Relaxed structures from a DFT study of the reaction Si-H + HBr → Si-Br + H2 of one molecule with one Si-H bond in hydrogenated amorphous silicon carbonitride (SiCN:H) with 21% H (modelled as Si46N32C26H28)

They can include metastable forms, forms that only their symmetry keeps from distorting, and reference structures, such as a clean host or a free molecule. Many lattices were held, and may come from another functional. Learned potentials proposed many of the starting structures, and made any amorphous part.

A cell of the film after the reaction, with the volatile product taken out (1 Br, 26 C, 27 H, 32 N and 46 Si atoms), relaxed in r2SCAN+rVV10:
132
Lattice="11.2786 -0.0256 -0.1867 -0.0251 11.1966 0.0234 -0.1869 0.023 10.8884" pbc="T T T"
Si 1.913 2.714 0.25
N 6.574 1.05 0.251
Si 3.635 5.747 0.315
H 0.114 6.15 0.299
Si 4.708 0.87 0.361
Si 7.058 5.426 0.529
Si 0.432 4.735 0.631
H 2.39 8.001 0.585
C 0.876 1.189 0.653
C 3.433 7.683 0.753
H 1.584 0.389 0.926
Si 9.096 2.959 0.951
N 7.627 9.926 1.049
N 7.665 3.886 1.054
H 5.159 4.139 1.092
C 2.29 4.451 1.063
Si 6.932 8.313 1.073
Br 10.848 9.626 1.065
C 5.244 5.245 1.163
N 10.436 4.009 1.434
N 7.777 6.817 1.453
Si 10.784 0.65 1.629
H 4.533 0.966 1.817
Si 7.489 0.201 1.894
H 7.124 3.617 1.874
C 8.989 1.329 1.968
N 5.75 8.499 2.302
H 2.574 1.282 2.398
Si 4.043 8.211 2.458
Si 2.624 3.929 2.829
Si 5.175 5.469 3.036
C 2.724 2.073 3.124
Si 10.486 4.489 3.095
Si 8.119 6.401 3.141
N 9.85 6.076 3.435
H 9.425 8.979 3.371
N 3.375 9.572 3.435
C -0.033 1.006 3.537
N 6.935 5.117 3.517
N 4.151 6.875 3.517
Si 9.573 1.75 3.734
H 3.657 1.886 3.651
N 4.068 4.34 3.731
C 6.73 10.792 3.715
C 0.989 4.15 3.786
Si 6.549 8.842 3.815
N 9.31 3.47 3.914
Si 1.178 2.256 4.104
C 10.019 8.981 4.293
Si 4.739 10.419 4.347
H 7.053 2.72 4.492
C 7.606 7.509 4.526
Si 7.762 4.001 4.62
Si 10.576 7.189 4.614
Si 10.75 10.711 4.577
Si 2.529 9.613 5.069
H 5.511 2.946 5.167
N 0.888 6.836 5.213
Si 4.298 7.403 5.162
C 5.374 8.904 5.17
C 9.405 0.694 5.251
Si 1.174 5.133 5.328
Si 7.684 0.017 5.405
H 5.909 1.218 5.396
H 10.532 3.74 5.471
Si 4.187 4.626 5.46
Si 8.789 8.4 5.645
C 3.619 11.15 5.586
N 5.158 6.01 5.743
C 0.949 10.397 5.733
N 1.324 2.103 5.808
H 4.088 2.42 5.944
Si 6.812 6.38 6.005
N 6.589 1.092 6.145
C 4.931 3.122 6.079
Si 2.033 0.614 6.157
C 11.089 4.399 6.153
N 2.696 5.002 6.163
N 9.765 7.038 6.231
C 2.945 8.139 6.171
C 7.845 4.861 6.36
C 7.894 9.745 6.574
Si 9.665 5.357 6.846
Si 1.414 7.426 6.842
Si 6.22 9.012 6.753
H 3.544 8.562 6.989
Si 9.769 1.005 7.08
Si 0.697 3.017 7.123
Si 5.894 2.168 7.319
N 6.672 7.455 7.377
Si 3.976 10.988 7.385
H 8.438 1.266 7.597
Si 0.61 10.232 7.614
N 5.074 9.751 7.748
N 10.752 2.182 7.827
Si 2.614 4.974 7.939
N 0.642 8.568 7.88
N 10.246 10.706 7.857
C 2.168 0.163 7.99
N 1.369 6.143 8.013
C 4.636 1.27 8.226
C 2.138 3.25 8.231
Si 7.716 4.382 8.3
Si 8.663 10.013 8.262
H -0.157 8.196 8.395
N 6.979 2.786 8.536
N 9.441 4.581 8.461
H 5.354 9.8 8.714
Si 2.966 1.704 8.798
H 1.118 6.506 8.928
H 4.336 6.372 8.973
Si 7.191 7.47 9.031
N 8.691 8.433 9.02
H 5.135 0.777 9.058
Si 10.203 3.173 9.144
H 1.589 3.546 9.135
H 3.422 8.615 9.181
C 3.798 5.47 9.305
H 5.973 5.672 9.295
N 7.613 11.075 9.283
H 4.526 4.645 9.374
C 7.046 5.664 9.531
Si 7.532 1.584 9.741
H 9.155 8.461 9.934
N 9.04 2.386 10.204
C 6.101 8.404 10.225
N 0.321 3.605 10.26
Si 4.251 8.758 10.395
H 0.385 0.948 10.511
N 3.194 1.886 10.54
Si 6.507 10.357 10.502
N 4.676 10.46 10.705

A cell of the film with the gas or its products, at a minimum along the reaction's path (1 Br, 26 C, 29 H, 32 N and 46 Si atoms), relaxed in r2SCAN+rVV10:
134
Lattice="11.2786 -0.0256 -0.1867 -0.0251 11.1966 0.0234 -0.1869 0.023 10.8884" pbc="T T T"
N 6.555 1.023 0.184
Si 1.885 2.559 0.218
Si 3.637 5.704 0.244
Si 4.696 0.814 0.3
H 0.135 7.127 0.417
Si 7.047 5.43 0.46
H 2.437 7.984 0.492
C 0.828 1.04 0.639
Si 0.44 4.582 0.552
C 3.464 7.641 0.678
Br 11.233 8.485 0.673
Si 9.056 2.951 0.899
H 1.489 0.217 0.972
N 7.647 3.899 0.984
H 5.179 4.114 1.035
C 2.279 4.375 0.992
Si 6.954 8.307 1.016
N 7.663 9.922 0.994
C 5.239 5.222 1.102
N 10.422 3.986 1.379
N 7.778 6.804 1.393
H 10.357 10.43 1.47
Si 10.68 0.658 1.621
Si 7.479 0.2 1.847
H 4.513 0.915 1.755
H 7.117 3.634 1.812
C 8.908 1.399 1.958
N 5.759 8.491 2.235
H 2.547 1.251 2.361
Si 4.053 8.191 2.384
Si 2.618 3.903 2.769
Si 10.485 4.493 3.038
Si 5.172 5.453 2.973
C 2.704 2.05 3.078
Si 8.117 6.391 3.079
C 11.204 1.026 3.317
H 9.432 8.972 3.272
N 9.853 6.081 3.361
N 4.155 6.861 3.449
N 3.374 9.554 3.358
N 6.931 5.107 3.462
H 3.635 1.861 3.607
Si 9.538 1.782 3.702
C 0.986 4.153 3.725
N 4.062 4.324 3.665
C 6.713 10.78 3.651
Si 6.546 8.832 3.752
N 9.314 3.5 3.887
Si 1.156 2.264 4.054
C 10.021 8.984 4.201
Si 4.733 10.404 4.276
H 7.07 2.717 4.467
Si 10.581 7.19 4.541
C 7.603 7.498 4.462
Si 10.734 10.727 4.502
Si 7.761 4.008 4.579
Si 2.52 9.603 4.994
H 5.499 2.925 5.101
N 0.889 6.828 5.15
Si 4.295 7.392 5.094
C 5.367 8.891 5.104
C 9.374 0.688 5.19
Si 7.662 0.005 5.339
H 5.878 1.193 5.345
Si 1.173 5.127 5.269
H 10.532 3.746 5.422
Si 4.183 4.615 5.394
C 3.611 11.138 5.513
Si 8.788 8.397 5.566
N 5.155 5.997 5.677
C 0.937 10.395 5.654
N 1.332 2.107 5.755
H 4.074 2.415 5.886
Si 6.807 6.374 5.949
C 4.922 3.11 6.014
Si 2.026 0.607 6.082
N 6.568 1.074 6.086
C 11.095 4.397 6.106
N 2.694 4.99 6.1
C 2.941 8.133 6.1
N 9.767 7.036 6.158
C 7.846 4.862 6.318
C 7.885 9.732 6.501
Si 6.211 9.001 6.689
Si 9.67 5.353 6.795
Si 1.417 7.418 6.776
H 3.542 8.557 6.917
Si 9.749 0.982 7.007
Si 0.69 3.006 7.072
Si 5.882 2.157 7.257
N 6.656 7.447 7.317
Si 3.966 10.978 7.312
H 8.425 1.245 7.541
Si 0.601 10.222 7.535
N 10.735 2.154 7.745
N 5.069 9.748 7.684
N 0.641 8.56 7.807
N 10.237 10.687 7.784
C 2.157 0.15 7.914
Si 2.616 4.958 7.875
N 1.385 6.143 7.959
C 4.622 1.259 8.163
C 2.127 3.242 8.185
Si 7.722 4.365 8.246
Si 8.655 9.996 8.186
H -0.157 8.189 8.323
N 9.452 4.544 8.414
N 6.968 2.772 8.474
H 5.354 9.83 8.646
Si 2.949 1.681 8.731
H 4.345 6.342 8.914
H 1.17 6.53 8.873
N 8.696 8.415 8.93
H 5.119 0.762 8.994
Si 7.2 7.458 8.962
Si 10.184 3.103 9.084
H 1.6 3.538 9.099
H 3.458 8.558 9.106
C 3.808 5.437 9.237
H 5.981 5.665 9.215
N 7.605 11.054 9.214
H 4.535 4.611 9.301
C 7.051 5.655 9.464
Si 7.508 1.561 9.678
H 9.185 8.431 9.832
N 9.009 2.354 10.155
N 0.311 3.423 10.226
C 6.131 8.387 10.167
Si 4.282 8.711 10.323
Si 6.52 10.335 10.445
H 0.36 0.787 10.493
N 3.166 1.8 10.482
N 4.686 10.414 10.642
H -0.096 5.935 10.858

A cell of the film with the gas or its products, at a minimum along the reaction's path (1 Br, 26 C, 29 H, 32 N and 46 Si atoms), relaxed in r2SCAN+rVV10:
134
Lattice="11.2786 -0.0256 -0.1867 -0.0251 11.1966 0.0234 -0.1869 0.023 10.8884" pbc="T T T"
Br 11.169 6.717 -0.102
N 6.55 1.014 0.157
Si 1.873 2.609 0.172
Si 3.619 5.712 0.218
Si 4.687 0.822 0.273
Si 7.038 5.406 0.435
H 2.404 7.966 0.471
C 0.813 1.081 0.564
Si 0.421 4.627 0.573
C 3.441 7.65 0.654
H 1.507 0.266 0.842
Si 9.059 2.923 0.871
N 7.644 3.872 0.964
H 5.15 4.106 1.002
C 2.265 4.388 0.975
Si 6.93 8.291 0.985
N 7.652 9.899 0.957
C 5.224 5.213 1.07
H 10.517 10.318 1.331
N 10.414 3.957 1.365
N 7.754 6.79 1.369
Si 10.706 0.583 1.559
H 4.508 0.926 1.728
Si 7.477 0.175 1.815
H 7.109 3.612 1.791
C 8.934 1.336 1.904
N 5.744 8.488 2.207
H 2.534 1.25 2.313
H 0.884 8.36 2.344
Si 4.04 8.192 2.358
Si 2.602 3.893 2.747
H 1.193 7.896 2.841
Si 5.155 5.442 2.941
C 2.692 2.039 3.04
Si 10.463 4.466 3.021
Si 8.096 6.373 3.053
H 9.419 8.953 3.247
C 11.208 0.974 3.267
N 9.826 6.051 3.349
N 3.375 9.561 3.334
N 6.912 5.09 3.431
N 4.139 6.855 3.418
H 3.624 1.843 3.566
N 4.047 4.315 3.638
C 6.711 10.768 3.624
Si 9.542 1.741 3.654
C 0.968 4.129 3.701
Si 6.533 8.82 3.725
N 9.289 3.458 3.846
Si 1.143 2.234 4.019
C 10.003 8.962 4.179
Si 4.729 10.4 4.253
H 7.034 2.698 4.417
C 7.584 7.484 4.434
Si 7.738 3.981 4.541
Si 10.556 7.164 4.524
Si 10.728 10.699 4.478
Si 2.517 9.597 4.968
H 5.475 2.903 5.07
N 0.867 6.805 5.125
Si 4.282 7.381 5.064
C 5.356 8.881 5.078
C 9.378 0.673 5.164
Si 1.154 5.106 5.245
Si 7.662 -0.005 5.312
H 5.881 1.186 5.312
H 10.511 3.715 5.392
Si 4.17 4.602 5.367
Si 8.77 8.381 5.54
C 3.603 11.13 5.491
N 5.137 5.987 5.649
C 0.931 10.376 5.63
N 1.304 2.084 5.723
H 4.053 2.405 5.866
Si 6.79 6.359 5.916
C 4.907 3.095 5.986
Si 2.013 0.593 6.06
N 6.564 1.063 6.057
C 11.071 4.375 6.072
N 2.68 4.97 6.071
N 9.743 7.02 6.136
C 2.926 8.119 6.067
C 7.822 4.842 6.276
C 7.874 9.72 6.473
Si 1.401 7.401 6.746
Si 6.2 8.988 6.661
Si 9.644 5.334 6.758
H 3.526 8.54 6.886
Si 9.747 0.979 6.987
Si 0.675 2.992 7.043
Si 5.87 2.143 7.228
N 6.65 7.433 7.286
Si 3.955 10.964 7.289
H 8.418 1.241 7.509
Si 0.589 10.205 7.507
N 10.731 2.149 7.74
N 5.057 9.732 7.656
Si 2.599 4.947 7.846
N 0.623 8.543 7.774
N 10.227 10.678 7.76
C 2.145 0.135 7.891
N 1.365 6.121 7.912
C 4.611 1.245 8.137
C 2.114 3.226 8.154
Si 7.695 4.355 8.209
Si 8.639 9.994 8.157
H -0.161 8.164 8.304
N 6.952 2.761 8.445
N 9.419 4.538 8.366
H 5.343 9.803 8.619
Si 2.939 1.672 8.706
H 1.085 6.468 8.827
H 4.321 6.338 8.883
Si 7.179 7.447 8.936
N 8.672 8.42 8.916
H 5.11 0.752 8.969
Si 10.168 3.129 9.056
H 1.579 3.527 9.063
H 3.429 8.569 9.082
C 3.786 5.433 9.211
H 5.959 5.656 9.199
N 7.593 11.051 9.185
H 4.515 4.61 9.281
C 7.032 5.643 9.438
Si 7.502 1.558 9.649
H 9.116 8.451 9.837
N 9.005 2.353 10.121
C 6.104 8.379 10.136
N 0.286 3.527 10.19
Si 4.256 8.716 10.297
H 0.321 0.854 10.418
Si 6.503 10.33 10.415
N 3.159 1.82 10.454
N 4.67 10.418 10.617

A cell of the film after the reaction, with the volatile product taken out (1 Br, 26 C, 27 H, 32 N and 46 Si atoms), relaxed in r2SCAN+rVV10:
132
Lattice="11.2786 -0.0256 -0.1867 -0.0251 11.1966 0.0234 -0.1869 0.023 10.8884" pbc="T T T"
Br 11.209 6.76 0.013
N 6.551 1.013 0.153
Si 1.875 2.616 0.169
Si 3.617 5.709 0.221
Si 4.688 0.825 0.271
Si 7.036 5.405 0.433
H 2.4 7.966 0.481
C 0.809 1.091 0.555
Si 0.425 4.634 0.584
C 3.437 7.648 0.659
H 1.503 0.274 0.828
Si 9.059 2.923 0.87
N 7.644 3.872 0.963
H 5.149 4.104 0.999
C 2.269 4.383 0.977
Si 6.926 8.29 0.984
N 7.65 9.898 0.956
C 5.223 5.21 1.07
H 10.524 10.319 1.322
N 10.415 3.955 1.365
N 7.751 6.788 1.368
Si 10.707 0.583 1.554
H 4.511 0.931 1.726
Si 7.477 0.174 1.812
H 7.113 3.616 1.794
C 8.934 1.335 1.902
N 5.739 8.488 2.206
H 2.532 1.247 2.311
Si 4.037 8.182 2.361
Si 2.605 3.888 2.748
Si 5.157 5.435 2.942
C 2.692 2.034 3.04
Si 10.463 4.462 3.021
Si 8.096 6.37 3.051
H 9.421 8.951 3.233
C 11.208 0.971 3.263
N 9.825 6.047 3.348
N 3.356 9.542 3.336
N 6.913 5.087 3.43
N 4.144 6.847 3.42
H 3.623 1.836 3.566
N 4.049 4.309 3.64
C 6.709 10.766 3.621
Si 9.543 1.738 3.652
C 0.969 4.125 3.7
Si 6.531 8.82 3.722
N 9.29 3.455 3.846
Si 1.142 2.231 4.018
C 10.012 8.959 4.161
Si 4.719 10.392 4.25
H 7.037 2.696 4.421
C 7.585 7.484 4.43
Si 7.741 3.979 4.541
Si 10.564 7.164 4.511
Si 10.729 10.697 4.473
Si 2.509 9.585 4.973
H 5.482 2.907 5.072
N 0.873 6.808 5.115
Si 4.282 7.376 5.066
C 5.354 8.878 5.074
C 9.379 0.67 5.162
Si 1.157 5.106 5.241
Si 7.661 -0.007 5.309
H 5.877 1.18 5.312
H 10.512 3.718 5.389
Si 4.17 4.599 5.369
Si 8.775 8.379 5.531
C 3.598 11.123 5.489
C 0.927 10.371 5.632
N 1.301 2.079 5.723
N 5.139 5.983 5.651
H 4.058 2.398 5.86
Si 6.792 6.359 5.914
C 4.908 3.092 5.986
Si 2.01 0.588 6.06
N 6.563 1.059 6.056
C 11.072 4.377 6.069
N 2.68 4.969 6.072
N 9.75 7.021 6.127
C 2.927 8.113 6.073
C 7.825 4.843 6.274
C 7.878 9.717 6.468
Si 1.399 7.398 6.746
Si 6.202 8.987 6.657
Si 9.647 5.338 6.755
H 3.527 8.534 6.892
Si 9.747 0.979 6.987
Si 0.673 2.991 7.04
Si 5.87 2.139 7.228
N 6.65 7.433 7.284
Si 3.955 10.96 7.288
H 8.417 1.238 7.507
Si 0.588 10.202 7.51
N 10.727 2.154 7.74
N 5.059 9.73 7.653
Si 2.595 4.945 7.847
N 0.623 8.541 7.777
N 10.228 10.679 7.763
C 2.145 0.132 7.892
N 1.358 6.118 7.914
C 4.611 1.242 8.135
C 2.112 3.223 8.152
Si 7.695 4.357 8.207
Si 8.641 9.991 8.155
H -0.161 8.161 8.308
N 6.954 2.761 8.442
N 9.419 4.549 8.366
H 5.341 9.788 8.618
Si 2.939 1.669 8.704
H 1.084 6.469 8.828
H 4.316 6.338 8.885
Si 7.177 7.445 8.934
N 8.672 8.415 8.912
H 5.109 0.747 8.966
Si 10.168 3.139 9.055
H 1.576 3.523 9.061
H 3.425 8.572 9.086
C 3.781 5.433 9.213
H 5.955 5.654 9.197
N 7.594 11.049 9.182
H 4.511 4.61 9.281
C 7.028 5.641 9.436
Si 7.505 1.557 9.646
H 9.131 8.434 9.827
N 9.007 2.356 10.118
C 6.101 8.378 10.135
N 0.285 3.548 10.187
Si 4.253 8.718 10.301
H 0.312 0.867 10.409
Si 6.503 10.33 10.413
N 3.159 1.821 10.452
N 4.669 10.419 10.618

A cell of the film with the gas or its products, at a minimum along the reaction's path (1 Br, 26 C, 29 H, 32 N and 46 Si atoms), relaxed in r2SCAN+rVV10:
134
Lattice="11.1336 0.1343 0.0898 0.134 11.1444 -0.0813 0.0886 -0.0813 11.3627" pbc="T T T"
H 10.13 2.403 0.149
H 3.096 3.164 0.091
C 9.472 6.241 0.098
H 4.244 6.596 0.21
H 10.206 5.459 0.323
Si 7.712 5.855 0.344
H 1.044 1.59 0.396
C 10.944 10.078 0.501
C 4.696 10.636 0.467
H 8.73 1.414 0.619
Si 1.522 10.345 0.679
N 6.884 7.334 0.788
C 8.111 10.136 0.791
Si 3.414 1.085 1.019
Si 6.208 3.463 0.984
C 9.619 7.524 0.968
Si 6.558 11.135 1.046
C 1.552 0.971 1.144
Si 4.016 8.84 1.232
N 7.57 4.479 1.429
N 6.375 1.794 1.511
Si 7.914 8.443 1.531
H 4.947 5.323 1.843
Si 9.783 10.509 1.798
H 1.024 6.236 1.934
C 2.406 9.411 2.035
H 3.936 3.928 2.147
C 4.976 4.272 2.18
N 10.139 0.851 2.618
Si 10.065 7.219 2.637
N 4.751 8.203 2.705
N 6.339 10.834 2.678
C 3.755 1.264 2.82
N 0.46 6.348 2.776
Si 0.819 1.239 2.887
Si 5.545 1.218 2.974
Si 8.384 4.576 3.023
N 10.383 9.08 3.095
N 9.847 3.711 3.151
N 1.68 3.006 3.274
N 8.786 6.234 3.315
Si 3.198 10.696 3.318
Si 1.064 9.248 3.414
Si 5.824 9.421 3.391
C 7.485 8.598 3.464
Si 9.577 2.035 3.665
H 8.101 9.405 3.849
C 1.446 10.956 3.934
Si 5.508 4.527 4.02
N 2.968 6.117 4.044
H 9.978 9.292 4.024
Si 3.103 2.474 4.147
Si 0.292 3.733 4.072
Si 4.278 7.249 4.127
Si 1.316 6.52 4.245
Si 7.565 6.964 4.341
C 5.804 6.313 4.449
C 7.225 3.941 4.529
C 4.515 10.179 4.49
N 5.757 1.513 4.617
N 11.008 2.26 4.646
N 1.193 8.172 4.779
N 8.636 1.473 5.027
C 4.203 3.775 5.203
Si 7.115 2.204 5.314
Si 2.873 5.025 5.444
C 0.899 5.105 5.421
Si 4.552 0.612 5.502
N 2.933 1.372 5.527
H 5.773 6.169 5.544
Si 1.502 0.334 5.743
N 8.192 6.426 5.908
Si 10.014 2.01 6.027
H 10.078 4.395 6.049
C 3.819 7.892 5.978
H 6.218 8.669 6.002
H 7.202 9.309 5.996
Si 4.863 9.352 6.067
Si 7.793 4.745 6.198
Br 8.651 9.62 6.198
Si 2.08 8.48 6.292
N 0.084 0.857 6.643
C 9.395 3.719 6.581
H 4.152 7.09 6.641
H 8.045 7.023 6.721
N 2.252 10.17 6.659
H 3.107 5.583 6.798
N 6.433 2.146 6.951
Si 5.266 3.469 7.008
H 10.729 9.554 6.965
C 5.067 10.944 7.022
N 6.466 4.686 7.434
Si 0.554 5.809 7.418
C 1.148 7.627 7.715
Si 3.356 10.848 7.873
H 8.747 0.11 8.046
Si 6.311 0.742 8.016
H 2.558 2.083 8.024
H 1.534 4.903 8.086
Si 0.415 0.95 8.319
Si 9.777 3.893 8.343
Si 10.978 9.137 8.348
C 2.227 1.188 8.547
N 4.346 3.232 8.455
N 10.239 5.578 8.495
H 1.903 7.439 8.499
H 3.557 3.869 8.569
C 7.984 0.394 8.781
N 10.465 2.367 8.857
N 3.873 9.754 9.087
N 11.305 10.735 9.11
Si 6.909 4.507 9.224
N 8.355 3.586 9.255
C 9.652 8.426 9.516
N 5.454 0.885 9.56
H 2.424 1.347 9.612
Si 8.848 1.951 9.559
Si 9.241 6.591 9.597
H 3.136 9.386 9.684
C 7.315 6.156 9.861
N 6.613 9.258 9.95
Si 4.882 2.458 9.955
Si 8.369 9.934 10.017
Si 5.207 10.375 10.044
H 3.681 7.606 10.347
Si 10.298 10.992 10.526
N 6.033 3.598 10.565
Si 6.273 7.628 10.576
H 0.842 7.492 10.793
H 2.294 9.9 10.799
C 4.43 7.524 11.142
Si 10.691 8.36 11.147
C 9.536 1.532 11.188
N 3.748 2.265 11.221

A cell of the film with the gas or its products, at a minimum along the reaction's path (1 Br, 26 C, 29 H, 32 N and 46 Si atoms), relaxed in r2SCAN+rVV10:
134
Lattice="11.1336 0.1343 0.0898 0.134 11.1444 -0.0813 0.0886 -0.0813 11.3627" pbc="T T T"
H 10.155 2.386 0.123
H 3.094 3.162 0.102
C 9.462 6.226 0.106
H 4.227 6.59 0.215
H 10.192 5.441 0.334
Si 7.7 5.847 0.339
H 1.048 1.594 0.402
C 10.946 10.066 0.483
C 4.696 10.631 0.472
H 8.756 1.402 0.607
Si 1.521 10.344 0.679
N 6.869 7.321 0.777
C 8.102 10.121 0.779
Si 3.415 1.08 1.025
Si 6.205 3.461 0.989
C 9.605 7.507 0.984
Si 6.556 11.132 1.047
C 1.55 0.969 1.15
Si 4.015 8.836 1.233
N 7.56 4.488 1.442
N 6.38 1.793 1.512
Si 7.902 8.424 1.519
H 4.938 5.32 1.839
Si 9.784 10.503 1.781
H 1.025 6.267 1.934
C 2.406 9.408 2.034
H 3.929 3.924 2.147
C 4.969 4.27 2.18
N 10.132 0.839 2.616
Si 10.06 7.213 2.655
N 4.75 8.207 2.705
N 6.364 10.837 2.684
C 3.765 1.256 2.825
N 0.458 6.336 2.778
Si 0.828 1.241 2.895
Si 5.555 1.216 2.981
Si 8.382 4.584 3.032
N 9.852 3.724 3.119
N 10.388 9.08 3.085
N 1.703 3.017 3.266
Si 3.213 10.686 3.329
N 8.808 6.226 3.387
C 7.478 8.566 3.423
Si 1.07 9.252 3.41
Si 5.835 9.422 3.39
Si 9.583 2.054 3.632
H 8.116 9.354 3.793
C 1.454 10.957 3.931
Si 0.307 3.752 4.042
Si 5.499 4.535 4.016
N 2.969 6.125 4.047
H 9.99 9.319 4.01
Si 3.116 2.473 4.149
Si 4.271 7.267 4.136
Si 1.318 6.526 4.247
Si 7.539 6.971 4.345
C 5.788 6.316 4.449
C 7.22 3.961 4.53
C 4.537 10.168 4.498
N 5.763 1.516 4.623
N 11.017 2.274 4.606
N 1.196 8.178 4.774
N 8.644 1.541 5.015
C 4.205 3.777 5.204
Si 7.104 2.236 5.317
Si 2.875 5.029 5.443
C 0.9 5.109 5.418
Si 4.56 0.598 5.508
N 2.944 1.369 5.526
H 5.748 6.162 5.541
Si 1.512 0.337 5.736
Br 8.477 10.236 5.843
Si 10.04 2.063 6.005
N 8.129 6.509 5.965
C 3.832 7.914 5.985
H 6.312 8.7 6.038
H 10.098 4.456 6.057
Si 4.962 9.325 6.08
Si 7.794 4.774 6.193
Si 2.089 8.492 6.287
H 8.37 8.93 6.441
N 0.095 0.889 6.614
C 9.41 3.765 6.563
H 4.141 7.093 6.638
H 7.609 6.962 6.725
N 2.23 10.177 6.661
H 3.111 5.587 6.796
N 6.442 2.151 6.96
Si 5.266 3.47 7.009
H 10.424 9.384 6.962
C 5.061 10.942 7.031
N 6.466 4.696 7.426
Si 0.552 5.819 7.422
C 1.119 7.647 7.693
Si 3.35 10.839 7.868
Si 6.301 0.734 8.02
H 8.739 0.06 8.096
H 2.543 2.078 8.06
H 1.548 4.93 8.088
Si 0.401 0.934 8.296
Si 9.771 3.892 8.337
Si 10.896 9.104 8.316
N 4.348 3.236 8.458
N 10.247 5.571 8.513
H 1.854 7.49 8.505
C 2.21 1.17 8.561
H 3.566 3.881 8.574
C 7.964 0.369 8.809
N 10.444 2.352 8.825
N 11.256 10.709 9.047
N 3.863 9.746 9.087
N 8.346 3.572 9.242
Si 6.904 4.497 9.223
Si 8.842 1.937 9.55
C 9.623 8.405 9.541
N 5.442 0.882 9.565
H 2.397 1.312 9.631
Si 9.231 6.575 9.605
H 3.124 9.377 9.681
C 7.307 6.143 9.857
N 6.596 9.244 9.949
Si 4.876 2.454 9.96
Si 8.348 9.92 10.049
Si 5.195 10.368 10.044
H 3.663 7.599 10.352
Si 10.296 10.972 10.499
N 6.032 3.592 10.568
Si 6.255 7.615 10.569
H 0.824 7.463 10.795
H 2.297 9.914 10.796
C 4.416 7.516 11.142
C 9.554 1.519 11.168
N 3.745 2.264 11.228
Si 10.678 8.339 11.153

A cell of the film with the gas or its products, at a minimum along the reaction's path (1 Br, 26 C, 29 H, 32 N and 46 Si atoms), relaxed in r2SCAN+rVV10:
134
Lattice="11.1336 0.1343 0.0898 0.134 11.1444 -0.0813 0.0886 -0.0813 11.3627" pbc="T T T"
H 3.145 3.194 0.045
C 9.539 6.271 0.065
H 4.296 6.654 0.221
H 1.111 1.635 0.342
H 10.265 5.481 0.29
Si 7.778 5.901 0.335
C 11.009 10.121 0.412
H 8.729 1.416 0.514
C 4.771 10.687 0.455
Si 1.59 10.388 0.613
N 6.973 7.387 0.796
C 8.186 10.184 0.794
C 9.715 7.561 0.914
Si 3.479 1.127 0.984
Si 6.262 3.512 0.954
Si 6.634 11.182 1.037
C 1.616 1.011 1.09
Si 4.111 8.904 1.239
N 7.628 4.518 1.396
N 6.436 1.847 1.486
Si 8.011 8.498 1.536
Si 9.851 10.563 1.722
H 5.026 5.388 1.811
H 1.105 6.291 1.88
C 2.482 9.463 1.984
H 3.995 4.011 2.122
C 5.041 4.338 2.155
N 10.211 0.907 2.537
Si 10.147 7.257 2.585
N 0.545 6.386 2.727
N 4.851 8.285 2.721
N 6.409 10.898 2.673
Si 0.88 1.287 2.823
C 3.812 1.322 2.783
Si 5.601 1.28 2.947
Si 8.44 4.627 2.982
N 10.476 9.126 3.032
N 9.899 3.757 3.101
N 1.725 3.069 3.202
N 8.842 6.291 3.245
Si 1.147 9.302 3.349
Si 3.274 10.751 3.29
Si 5.929 9.493 3.418
C 7.609 8.675 3.503
Si 9.632 2.072 3.596
H 8.204 9.482 3.943
C 1.51 11.007 3.874
Si 0.34 3.783 4.011
Si 5.58 4.589 3.996
N 3.063 6.198 4.03
H 10.071 9.351 3.953
Si 3.141 2.548 4.085
Si 4.381 7.324 4.139
Si 1.401 6.578 4.193
Si 7.673 7.019 4.35
C 7.295 3.974 4.481
C 5.904 6.371 4.458
C 4.589 10.26 4.496
N 5.793 1.589 4.588
N 11.062 2.301 4.582
N 1.29 8.235 4.713
N 8.688 1.464 4.956
C 4.264 3.836 5.165
Si 7.181 2.236 5.265
Si 2.94 5.089 5.411
C 0.956 5.158 5.36
Si 4.561 0.725 5.471
N 2.941 1.466 5.468
H 5.871 6.219 5.553
Si 1.546 0.394 5.678
N 8.399 6.38 5.842
Si 10.062 2.025 5.955
H 10.133 4.394 5.988
C 3.935 7.994 5.976
Si 7.879 4.747 6.145
Si 4.922 9.506 6.119
Si 2.146 8.56 6.235
C 9.457 3.714 6.523
N 0.122 0.876 6.568
H 4.242 7.191 6.647
Br 7.093 8.974 6.602
N 2.295 10.246 6.616
H 3.153 5.673 6.75
H 8.287 6.943 6.679
N 6.521 2.203 6.907
H 10.118 9.462 6.879
Si 5.339 3.513 6.964
C 5.005 11.133 7.02
Si 0.558 5.88 7.323
N 6.535 4.74 7.388
C 1.058 7.742 7.56
H 8.725 0.052 7.803
Si 3.355 10.939 7.869
Si 6.337 0.798 7.964
H 1.588 5.067 8.034
H 2.52 2.138 8.06
Si 0.41 0.956 8.248
Si 10.794 9.166 8.176
Si 9.814 3.911 8.285
N 4.416 3.235 8.406
N 10.261 5.602 8.433
H 3.635 3.881 8.526
H 4.651 6.203 8.48
H 1.696 7.636 8.46
C 8.028 0.357 8.603
C 2.196 1.228 8.566
N 10.488 2.381 8.786
H 3.978 6.316 8.783
N 11.232 10.723 8.954
N 3.94 9.831 9.05
N 8.385 3.594 9.186
Si 6.959 4.543 9.195
Si 8.867 1.939 9.431
C 9.646 8.425 9.476
N 5.572 0.931 9.565
H 2.364 1.38 9.636
Si 9.27 6.598 9.568
H 3.234 9.381 9.627
Si 4.95 2.494 9.926
C 7.358 6.183 9.861
Si 8.39 9.931 9.934
N 6.66 9.298 9.97
Si 5.272 10.429 10.031
H 3.753 7.698 10.387
Si 10.305 10.991 10.434
N 6.08 3.648 10.536
Si 6.337 7.67 10.594
H 0.893 7.539 10.669
H 2.368 9.958 10.733
C 9.527 1.525 11.075
Si 10.746 8.398 11.066
N 3.808 2.301 11.181
C 4.506 7.586 11.171
H 10.205 2.326 11.382
